First-principles data

Within HSE06, a Nb-on-Hf substitution complexed with a Ba-on-Hf substitution (Nb_Hf–Ba_Hf) in monoclinic hafnia (P21/c, no. 14) (charge -2, spin 1/2, about C1 symmetry, nucleus: Ba with 7 O at 2.37 to 2.59 Å, part of the defect, 3.34 Å from the atom with the most spin) (remark: the isotropic part lacks core polarization) is found to have an isotropic ¹³⁷Ba hyperfine coupling a of -2.48 MHz and an anisotropic ¹³⁷Ba hyperfine parameter b (A∥ = a + 2b) of 0.40 MHz.